Simulation summary

r²SCAN+rVV10 run on non-crystalline Si4O5N2, reaction Si-O + HBr → Si-Br + H-O of one molecule with one Si-O bond, attack on Si bonded to 3 O and 1 N, cleaving one typical 1.61 Å bond to O that bridges 2 Si at 149° (remark: this method missed its lab check on reaction energies; a learned potential made the glass; the attacked bond doesn't fully break) finished: ΔE_rxn (vs. free molecule + empty glass, negative = favourable) = 1.91 eV
RPBE//rev-vdW-DF2 run on N2H4(ad) → NH2NH(ad) + H(ad) on EtCp/Ir(111) (EtCp precoverage 1.9 × 10¹⁴ cm⁻²), surface cell area 1.61 nm² (remark: not checked against measurements) finished: energy change of the surface reaction, each species adsorbed on its own = -0.25 eV
rev-vdW-DF2//r²SCAN+rVV10 run on bixbyite-structure In2O3(111) fluorinated to 3.4 F per nm², ligand transfer F* + Al(CH3)3 → CH3* + AlF(CH3)2, which hands CH3 to a top In atom (originally bonded to 3 O and 3 F; already with 2 CH3 in place of as many F; already 2.7 Å from its original site), 1.78 nm² surface cell (remark: not checked against measurements; other bonds change too) finished: net reaction energy including product desorption, relative to the separated reactants = -0.70 eV, reaction energy from the separated reactants to the adsorbed products, before desorption = -3.03 eV, product desorption energy = 2.33 eV
r²SCAN+rVV10//rev-vdW-DF2 run on adsorbed AlCl3I → adsorbed AlCl2I + adsorbed Cl on η2-CuAl(001) with Al/Cu termination, lattice axes labelled so that b < c < a (remark: this method puts whole depositions too far uphill) finished: energy change of the surface reaction, each species adsorbed on its own = -0.21 eV
rev-vdW-DF2//r²SCAN+rVV10 run on Ni(111) bearing 1.2 terrace Cl per nm², etch step *NiCl + *Cl → NiCl2(g) (the Ni is an adatom, and takes Cl from the terrace), 0.83 nm² surface cell (remark: not checked against measurements; the open-shell product is less sure) finished: overall reaction energy to the desorbed products = 2.96 eV, product desorption energy = 3.11 eV